Computed values

bare W(110) surface, surface W atom (bonded to 10 W, and to 2 C of the adsorbate; 0.2 Å above the adsorbate-free surface's top heavy atom) beside the adsorbed product of the step Ru(dmbd)(CO)3 → Ru(dmbd)(CO)2* + CO* (dmbd = 2,3-dimethylbutadiene), coverage 0.88 per nm²; r2SCAN+rVV10 (remark: the product may have lower forms); shortest bond length W-W 2.74 Å; longest bond length W-W 3.24 Å; shortest bond length W-C (to the adsorbate) 2.17 Å; longest bond length W-C (to the adsorbate) 2.44 Å